DFT results

1. BiScSeTe₂, freestanding sheet: revTPSS CBM depth below vacuum 4.7 eV
2. In₃Ga₂As₅ (1 0 0) [Imm2], 4.2 Å film: PBE0 CBM depth below vacuum 3.1 eV
3. K3AuSi3Ge [Pmn21]: optB88-vdW (remark: doubtful: it includes the strain energy of another functional's geometry) energy of mixing ΔE_mix (reference states: K₃AuGe₄ and K₃AuSi₄, both in space group Pmmn) 4.544 meV atom⁻¹
4. bcc chromium (0 0 1), 7.0 Å film: DFT-r2SCAN (remark: doubtful) vacuum work function 3.7 eV; vs experimental value: Cr (Im-3m): work function 4.5 eV (approximate)
5. Be₂Cd₂Se₃Te [Pmm2]: DFT-PBE average electron effective mass 0.13 m_e
6. TaWSe₄ [P-6m2], I incorporated on the Se sublattice (next to 3 W), 1 in 16: PBE+D3(BJ) length of lattice vector a 3.362 Å, c-axis lattice parameter 12.66 Å, ⟨d⟩ from the doped site to its 3 NNs 2.746 Å, relative variation of the volume per atom 0.226 %
7. TaNbN2 [P-6m2], (11-20) surface, 4.4 Å film: DFT-PBE density of states N(E) averaged over approximately EF ± 0.2 eV 0.716 states/eV per atom
8. TaNbP₂ [Pc]: PET-OMAD-S (machine-learned potential) lowest Γ-point phonon frequency excluding acoustic modes (imaginary reported as negative) 122.1 cm-1